- β′-MoO3 (P21/c), In substituting for Mo (site 1 of 2), 1 in 8: PBEsol largest local spin magnetic moment μ$_{spin}$ 0.613 μ_B
- RaZnPF (P4/nmm), (101) surface, 7.6 Å film: SOGGA E$_{vac}$ − E$_{CBM}$ 2.91 eV
- Ni$_{3}$AuSb$_{8}$(0001) (R-3), 10.9 Å thick film: r2SCAN specific surface energy 1.06 J m⁻²
- ordered CdSe$_{0.5}$Te$_{0.5}$(110) (Pmc2$_{1}$), 11.5 Å thick film: HSE12s+SOC E$_{vac}$ − E$_{CBM}$ 4.01 eV